RbKCu2Se2 (P-3m1) by the study of doping limits (r²SCAN, against HSE06's band edges) => p-type doping limit above the valence-band top -1.12 eV, n-type doping limit below the conduction-band bottom 0.84 eV